Cr6AlSi2B6 [Cmmm] | r2SCAN | mean atomic volume: 8.9 A^3/atom